{"formula": "reaction SiH2I2* → SiH2I* + I* on Si-terminated PtSi(011) (axes b < a < c) precovered with 6.3 Cl per nm²", "case": "1.58 nm² of surface per periodic cell", "xc": "harmonic transition-state theory on rev-vdW-DF2", "remark": "this method missed its lab check on clean surfaces' barriers; the barrier may be too high, as the path starts above the reactants' lowest state; the layer rearranges into a higher form than its reference, and a lower one may exist", "log10 of the reaction probability per collision from the gas (300 °C, if the layer doesn't block it)": -15.1}